Calculations on a sheet of SnZrS2Se2 (Pmn21, orthorhombic) (3 layers) with GGA-PBEsol (remark: doubtful: the gap is so narrow that the bands may be crossed or inverted) yield a calculated E_gap of 0.07 eV.

Calculations on MgTi2Ir2 (P4/mbm) with GGA-PBEsol yield a calculated E_gap of 0.00 eV.

Calculations on Mn12AlGa3 intermetallic (Im-3m, cubic) with GGA-PBEsol yield a calculated E_gap of 0.00 eV.

With rev-vdW-DF2, we obtain for Sb2Ga2SSe5 (Cm, monoclinic) a calculated E_gap of 0.00 eV.